First-principles data

Crystal & Space group & Theory & Result & expt. \\
\hline
monoclinic Au$_2$SnS$_2$ & P2$_1$/c, monoclinic & r2SCAN & theoretical density 7.08 g/cm3; energy above the lowest-energy combination of other phases 153 meV atom⁻¹; cohesive energy (E$_{coh}$) 3.35 eV atom⁻¹ & - \\
orthorhombic La$_2$BeO$_4$ & Pnma, orthorhombic & r2SCAN & theoretical density 5.45 g/cm3; energy above the lowest-energy combination of other phases 20 meV atom⁻¹; cohesive energy (E$_{coh}$) 6.75 eV atom⁻¹ & - \\
trigonal Ge$_3$Se$_2$S & P$\bar{3}$m1, trigonal & r2SCAN+rVV10 & theoretical density 4.94 g/cm3; energy above the lowest-energy combination of other phases 19 meV atom⁻¹; cohesive energy (E$_{coh}$) 3.69 eV atom⁻¹; DOS(E$_F$) 0.07 per eV per atom & - \\
rhombohedral MnFe$_2$TiO$_6$ & R3, rhombohedral & r2SCAN+U & theoretical density 4.92 g/cm3; energy above the lowest-energy combination of other phases 25 meV atom⁻¹ & - \\
ZnB2Se4 & Pc & r2SCAN+rVV10 & theoretical density 5.18 g/cm3; energy above the lowest-energy combination of other phases 42 meV atom⁻¹; cohesive energy (E$_{coh}$) 3.92 eV atom⁻¹ & - \\
tetragonal SiB$_4$O$_8$ & I$\bar{4}$2m, tetragonal & r2SCAN & theoretical density 1.77 g/cm3; energy above the lowest-energy combination of other phases 54 meV atom⁻¹; cohesive energy (E$_{coh}$) 6.61 eV atom⁻¹ & - \\
CsK8Br & R3m & optB86b-vdW & theoretical density 1.31 g/cm3; energy above the lowest-energy combination of other phases 32 meV atom⁻¹; DOS(E$_F$) 0.67 per eV per atom & - \\
trigonal Ga$_2$Si$_3$Se$_2$ & P$\bar{3}$m1, trigonal & r2SCAN+rVV10 & theoretical density 3.99 g/cm3; energy above the lowest-energy combination of other phases 4 meV atom⁻¹; cohesive energy (E$_{coh}$) 4.09 eV atom⁻¹ & - \\
monoclinic Sr$_3$Pb$_2$Be$_4$Ti$_4$O$_{17}$ & C2, monoclinic & r2SCAN & theoretical density 5.76 g/cm3; energy above the lowest-energy combination of other phases 63 meV atom⁻¹; cohesive energy (E$_{coh}$) 6.07 eV atom⁻¹ & - \\
stannite Ag$_2$CdGeSe$_4$ & - & r2SCAN & theoretical density 5.62 g/cm3; energy above the lowest-energy combination of other phases 10 meV atom⁻¹; cohesive energy (E$_{coh}$) 2.97 eV atom⁻¹ & - \\
AlWO4 & Pmn21 & PBEsol & theoretical density 7.00 g/cm3; energy above the lowest-energy combination of other phases 118 meV atom⁻¹ & AlWO4 (C2/m): density 7.69 g/cm³ (single crystal) \\
tetragonal HgIn$_4$Br$_5$ & P4/m, tetragonal & r2SCAN+rVV10 & theoretical density 6.05 g/cm3; energy above the lowest-energy combination of other phases 147 meV atom⁻¹; cohesive energy (E$_{coh}$) 2.45 eV atom⁻¹; DOS(E$_F$) 0.39 per eV per atom & - \\
monoclinic AgIn(SeO$_4$)$_2$ & C2/m, monoclinic & r2SCAN & theoretical density 4.82 g/cm3; energy above the lowest-energy combination of other phases 1 meV atom⁻¹; cohesive energy (E$_{coh}$) 3.64 eV atom⁻¹ & - \\
tetragonal CaY$_4$BiSe$_4$ & I4/m, tetragonal & r2SCAN+rVV10 & theoretical density 6.01 g/cm3; energy above the lowest-energy combination of other phases 48 meV atom⁻¹; cohesive energy (E$_{coh}$) 5.17 eV atom⁻¹; DOS(E$_F$) 0.36 per eV per atom & - \\
rhombohedral CoPtO$_3$ & R$\bar{3}$, rhombohedral & r2SCAN+U & theoretical density 9.28 g/cm3; energy above the lowest-energy combination of other phases 55 meV atom⁻¹ & - \\
hexagonal ordered NiIn$_{0.5}$Ga$_{0.5}$ & P6$_3$/mmc, hexagonal & r2SCAN & theoretical density 8.81 g/cm3; energy above the lowest-energy combination of other phases 21 meV atom⁻¹; cohesive energy (E$_{coh}$) 3.91 eV atom⁻¹; DOS(E$_F$) 0.43 per eV per atom & - \\